Crystal	Symmetry	Case	Method	Remark	Result
wurtzite ZnO	P63mc	Li on Zn's site next to N on O's site, charge -1, spin 1/2, about C3v symmetry	r²SCAN on HSE06 geometries	-	net spin on all the Li atoms 0.04 electrons; net spin on all the N atoms 0.82 electrons; net spin on all the O atoms 0.09 electrons; net spin on all the Zn atoms 0.05 electrons
TiAl	P4/mmm	suspended 1.28 nm diameter [100]-oriented nanowire, Miller indices referred to the four-atom cell, 32 atoms per repeat, Al16Ti16, at 300 K, current parallel to the wire axis, by projection on atomic spheres	r2SCAN	magnetic here, unlike the bulk, perhaps spuriously	share of the ballistic conductance (on the undercoordinated atoms) 64.0 %
tungsten grain boundary diffusion in fcc iridium at the Σ9 (221)[1-10] symmetric tilt GB	-	-	r2SCAN	this method missed its lab check	energy of the substitutional W above the most stable state of W there 0.00 eV; energy of the pair of substitutional W and a vacancy on Ir sites above the most stable state of W there 1.23 eV; energy of the W interstitial or interstitialcy above the most stable state of W there 2.86 eV
monoclinic HfO2	P2_1/c	Fe_i, minimum-energy configuration at every charge state	DD-r²SCAN	the supercell may bias an open shell's anisotropy; not checked against measurements	lowest principal value of the elastic dipole (positive if it expands the crystal) (charge +3, Fermi level at the valence band top) 1.4 eV; middle principal value of the elastic dipole (positive if it expands the crystal) (charge +3, Fermi level at the valence band top) 9.0 eV; highest principal value of the elastic dipole (positive if it expands the crystal) (charge +3, Fermi level at the valence band top) 18.7 eV
a Ga dangling bond (backed by two Sb and one O) near the interface of Al2O3 on Ga-terminated GaSb(001)	-	0.2 Å into the GaSb from interface 1, the upper cation-terminated (001) face of GaSb against Al2O3, total charge 0, reaction: Ga• + H2O → Ga-OH + H	LC-ωPBE + transition-state theory with a kT/h prefactor	one path at one site in one model; the released atom ends up bonded, not free; more than one step, with one saddle converged; the reactants have a lower arrangement; not checked against measurements	log10 of the zero-point-corrected forward rate per second (at 125 °C) 9.7; log10 of the zero-point-corrected forward rate per second (at 400 °C) 11.3
amorphous oxide with a metal composition of In:Ga:Zn = 10:1:1	-	O atom (neighbours In at 2.07 Å (which has 4 O), In at 2.14 Å (5 O), In at 2.17 Å (5 O); 2.42 Å from the defect) at an O vacancy (charge 0; the missing O was bonded to 4 In; nearest metals In at 1.8 Å, In at 2.0 Å, In at 2.4 Å, In at 2.7 Å and In at 3.9 Å)	r²SCAN ΔSCF	not checked against measurements; a learned potential made the glass	core-level O 1s binding-energy shift (relative to its element's mean in the defect-free film) 0.08 eV
β-Si3N4(0001) surface terminated with 6.0 NH2 and 6.0 NH per nm²	-	band of the wag of NH2 bonded to Ru and Si (mixed with the twist of NH2 bonded to Ru and Si; one mode per cell) at the reacting site after the step Ru(chd)(CO)3 → Ru(chd)(CO)2* + CO (chd = 1,3-cyclohexadiene), 1.5 nm² supercell	PBEsol	not checked against measurements; the product may have lower forms	infrared intensity (per cell, field normal to the surface) 48 km/mol
α-cristobalite SiO2(101) with 2.4 OSiMe3 and 2.4 OH per nm²	-	F atom (in a molecule with no bond to the surface; bonded to Cl) of intact adsorbed ClF3, coverage 0.61 per nm²	r²SCAN ΔSCF on r²SCAN+rVV10 geometries	not checked against measurements; one of several forms of this termination; at best metastable, as a reacted form is lower	initial-state part of the F 1s shift (relative to F bonded to Cl in gaseous ClF3, 1.61 Å from its heavy neighbour) -0.79 eV
gallium zinc oxide (amorphous, 5 Ga per 1 Zn)	-	O atom (bonded to 3 Ga; 3.60 Å from the defect) at an O vacancy (charge 0; the missing O was bonded to 3 Ga; nearest metals Ga at 1.3 Å, Ga at 1.4 Å, Ga at 3.0 Å, Ga at 3.2 Å and Ga at 3.5 Å)	r2SCAN	such values missed their lab check; a learned potential made the glass; includes a lasting rearrangement of the glass	quadrupole coupling C_Q of ¹⁷O 5.10 MHz; field-gradient asymmetry η 0.43
gaseous Mn(CF3)(CO)4	-	name: tetracarbonyl(trifluoromethyl)manganese	ωB97M-V//ωB97X-D3(BJ)	a ground state's spin is unsure	change in the cation's energy on relaxing from the neutral's geometry -0.61 eV
sinoite (Si2N2O)	-	vanadium-on-Si substitution, charge 0, spin 1/2, about C1 symmetry, nucleus: Si with 1 O at 1.62 Å and 3 N at 1.70 to 1.73 Å, 3.01 Å from the atom with the most spin	HSE06	the isotropic part lacks core polarization	principal ²⁹Si hyperfine value (smallest in size) -8.74 MHz; principal ²⁹Si hyperfine value (middle in size) -9.19 MHz; principal ²⁹Si hyperfine value (largest in size) -13.0 MHz
short-circuited capacitor of orthorhombic Pca2_1 Hf0.5Zr0.5O2(001) with NbN(001) electrodes	-	8 cation monolayers, chemically ordered, rocksalt NbN epitaxially strained to the ferroelectric, atomically sharp interfaces, monodomain, P referenced to the Fm-3m fluorite phase	PBEsol with a finer k-mesh on r²SCAN+rVV10 geometries	the same calculation in HSE06 missed its lab check; the electrode is strained by up to 6.6%; the film became distorted at an interface	electron barrier (interface that the polarization points away from) 2.05 eV; electron barrier (interface that the polarization points toward) 0.94 eV; hole barrier (interface that the polarization points away from) 1.99 eV